Calculated properties

Q: What does LAK on r2SCAN geometries give for an In atom (neighbours O at 2.09, 2.11, 2.17 and 2.21 Å; H at 1.86 Å; nearest metal Ga at 3.40 Å; 1.86 Å from the defect) at an O vacancy with one H 2.6 Å away (charge 0; as H on metal; the missing O was bonded to 2 In and 1 Ga; the metals nearest to the vacant site are Ga at 1.9 Å, In at 2.3 Å, In at 2.3 Å, Ga at 3.0 Å and In at 3.4 Å) in amorphous InGaO_x (In/Ga = 3/1) (remark: not checked against measurements; a learned potential made the glass; the isotropic part lacks core polarization; this form is never the stable one in HSE06)?
A: The ¹¹⁵In isotropic hyperfine coupling constant is -149 MHz, the A_min(¹¹⁵In) (hyperfine principal value of smallest magnitude) is -137 MHz, the ¹¹⁵In hyperfine coupling tensor principal component (intermediate in magnitude) is -154 MHz and the ¹¹⁵In A-tensor principal value (largest by absolute value) is -156 MHz.

Q: What does HSE06 on r2SCAN geometries give for an In atom (neighbours O at 2.08, 2.09, 2.17, 2.18 and 2.23 Å; nearest metal Ga at 2.96 Å; 4.73 Å from the defect) at an O vacancy with one H 3.2 Å away (charge 0; as H on metal; the missing O was bonded to 3 In and 1 Ga; the metals nearest to the vacant site are In at 1.9 Å, Zn at 2.1 Å, In at 2.3 Å, Ga at 3.0 Å and Ga at 3.5 Å) in reduced-density amorphous InGaZnO4 (ρ = 5.53 g cm⁻³) (remark: not checked against measurements; a learned potential made the glass; this method's Ga and In couplings were 30 to 70% too small in two measured radicals; the isotropic part lacks core polarization; this form is never the stable one in HSE06)?
A: The ¹¹⁵In isotropic hyperfine coupling constant is 126 MHz, the A_min(¹¹⁵In) (hyperfine principal value of smallest magnitude) is 123 MHz, the ¹¹⁵In hyperfine coupling tensor principal component (intermediate in magnitude) is 124 MHz and the ¹¹⁵In A-tensor principal value (largest by absolute value) is 130 MHz.

Q: What does r2SCAN meta-GGA give for the metal with the most spin at an O vacancy holding one H (charge 0; with one electron trapped on metals) in amorphous InGaO_x (In/Ga = 1/2) (remark: not checked against measurements; a learned potential made the glass; this method's Ga and In couplings were 30 to 70% too small in two measured radicals; the isotropic part lacks core polarization; such forms are almost never the stable ones; some sites may ionize in a larger cell)?
A: The ⟨A_iso(¹¹⁵In)⟩ over 8 sites where that is In is 5376 MHz, the isotropic part of the ¹¹⁵In hyperfine tensor (lowest across 8 sites where the atom concerned is In) is 2530 MHz, the highest ¹¹⁵In Fermi contact hyperfine coupling over 8 sites where the metal in question is In is 8751 MHz and the A_iso of ¹¹⁵In, 1σ scatter over 8 sites where that is In is 2374 MHz.

Q: What does r2SCAN meta-GGA give for an In atom (neighbours O at 2.15, 2.16, 2.19, 2.20, 2.33 and 2.60 Å; nearest metal Zn at 3.16 Å; 3.96 Å from the defect) at an O vacancy holding one H (charge 0; as H on metal; the missing O was bonded to 1 In, 1 Ga and 1 Zn; nearest metals In at 2.0 Å, Zn at 2.2 Å, Ga at 2.4 Å, Zn at 3.1 Å and Zn at 3.2 Å) in amorphous In-Ga-Zn oxide (In:Ga:Zn = 1:1:2) (remark: not checked against measurements; a learned potential made the glass; it may ionize in a larger cell; this method's Ga and In couplings were 30 to 70% too small in two measured radicals; the isotropic part lacks core polarization; this form is never the stable one in HSE06)?
A: The ¹¹⁵In isotropic hyperfine coupling constant is 164 MHz, the A_min(¹¹⁵In) (hyperfine principal value of smallest magnitude) is 162 MHz, the ¹¹⁵In hyperfine coupling tensor principal component (intermediate in magnitude) is 162 MHz and the ¹¹⁵In A-tensor principal value (largest by absolute value) is 168 MHz.

Task: estimate the HSE06 on r2SCAN geometries result for an In atom (neighbours O at 2.11, 2.14, 2.19, 2.24, 2.27 and 2.40 Å; nearest metal Ga at 2.93 Å; 4.45 Å from the defect) at an O vacancy holding one H (charge 0; as H on metal; the missing O was bonded to 1 In and 2 Ga; nearest metals In at 2.1 Å, Ga at 2.1 Å, Ga at 2.2 Å, Ga at 3.1 Å and In at 3.4 Å) in amorphous InGaO_x (In/Ga = 1/1) (remark: not checked against measurements; a learned potential made the glass; this method's Ga and In couplings were 30 to 70% too small in two measured radicals; the isotropic part lacks core polarization; this form is never the stable one in HSE06).
Answer: ¹¹⁵In isotropic hyperfine coupling constant 67.3 MHz, A_min(¹¹⁵In) (hyperfine principal value of smallest magnitude) 65.3 MHz, ¹¹⁵In hyperfine coupling tensor principal component (intermediate in magnitude) 65.4 MHz and ¹¹⁵In A-tensor principal value (largest by absolute value) 71.1 MHz